{"formula": "tetragonal Ca1 O3 Sn1", "sg": "I4/mcm", "xc": "Meep, on r²SCAN with the gap of HSE06", "efficiency of a flat lens's zone at 532 nm [%]": 22.5}
{"formula": "LiBaAs", "sg": "P-6m2", "xc": "Meep, on r²SCAN with the gap of HSE06", "efficiency of a flat lens's zone at 532 nm [%]": 10}
{"formula": "orthorhombic Au1 Ge4 K3", "sg": "Pmmn", "xc": "Meep, on r²SCAN with the gap of HSE06", "efficiency of a flat lens's zone at 532 nm [%]": 10.6}
{"formula": "spinel ZnGa2O4", "xc": "Meep, on r²SCAN with the gap of HSE06", "efficiency of a flat lens's zone at 532 nm [%]": 21}
{"formula": "monoclinic O7 Ta2 Th1", "sg": "C2/m", "xc": "Meep, on r²SCAN with the gap of HSE06", "efficiency of a flat lens's zone at 532 nm [%]": 37.9}
{"formula": "tetragonal ordered SrZr0.75Ti0.25O3", "sg": "P4/mmm", "xc": "Meep, on r²SCAN with the gap of HSE06", "efficiency of a flat lens's zone at 532 nm [%]": 29.7}
{"formula": "monoclinic Ag4 Ge2 Hg1 S7", "sg": "Cc", "xc": "Meep, on r²SCAN with the gap of HSE06", "efficiency of a flat lens's zone at 532 nm [%]": 25.7}
{"formula": "tetragonal Au2 Ba1 O4", "sg": "I4_1/a", "case": "gap: HSE06, wavelength: 532, pitch: 239, height: 266", "xc": "Meep, on r²SCAN with the gap of HSE06", "efficiency of a flat lens's zone at 532 nm [%]": 55}
{"formula": "trigonal Ca1 O3 Sr2", "sg": "P-3m1", "xc": "Meep, on r²SCAN with the gap of HSE06", "efficiency of a flat lens's zone at 532 nm [%]": 18.9}
{"formula": "rhombohedral CdTiO3", "xc": "Meep, on r²SCAN with the gap of HSE06", "efficiency of a flat lens's zone at 532 nm [%]": 41.8}
{"formula": "tetragonal Cu2 Mg1 Sn1 Te4", "sg": "I-42m", "xc": "Meep, on r²SCAN with the gap of HSE06", "efficiency of a flat lens's zone at 532 nm [%]": 14}